DFT results

When the Zn<sub>Si</sub> defect in 4H-SiC (4H polytype, charge +1, spin 3/2, on the hexagonal site of Si, about C3v symmetry, nucleus: C with 3 Si at 1.87 Å and 1 Zn at 2.08 Å, with the most spin, mean of 4 alike) is calculated with DD-PBE0 on HSE06 geometries, the isotropic ¹³C hyperfine coupling a is 9.48 MHz, the axial ¹³C hyperfine coupling b (A∥ = a + 2b) is 11.1 MHz and the net spin on the atom (in its Voronoi cell) is 0.394 electrons.

We ran DD-PBE0 on HSE06 geometries on the (C<sub>O</sub>–C<sub>O</sub>) defect complex in α-quartz SiO<sub>2</sub> (charge -1, spin 1/2, about C1 symmetry, nucleus: C with 1 C at 1.48 Å and 2 Si at 1.80 to 1.81 Å, part of the defect and with the most spin) and found that its isotropic ¹³C hyperfine coupling a is 29.8 MHz, its axial ¹³C hyperfine coupling b (A∥ = a + 2b) is 35.0 MHz and its net spin on the atom (in its Voronoi cell) is 0.391 electrons.

We ran HSE on the Mg<sub>C</sub> defect in diamond (C) (charge +1, spin 3/2, about Td symmetry, nucleus: C with 3 C at 1.49 Å and 1 Mg at 1.87 Å, with the most spin, mean of 4 alike) and found that its isotropic ¹³C hyperfine coupling a is 21.1 MHz, its axial ¹³C hyperfine coupling b (A∥ = a + 2b) is 18.8 MHz, its net spin on the atom (in its Voronoi cell) is 0.453 electrons, its net s spin on the atom (in its PAW sphere) is 0.019 electrons and its net p spin on the atom (in its PAW sphere) is 0.303 electrons.

When C on Si's site next to C on Si's site in β-Si3N4 (P63/m) (charge +1, spin 1/2, about Cs symmetry, nucleus: C with 3 N at 1.36 to 1.40 Å, part of the defect, 2.67 Å from the atom with the most spin) is calculated with PBEsol on HSE06 geometries, the isotropic ¹³C hyperfine coupling a is 0.11 MHz, the axial ¹³C hyperfine coupling b (A∥ = a + 2b) is 0.64 MHz and the net spin on the atom (in its Voronoi cell) is -0.001 electrons.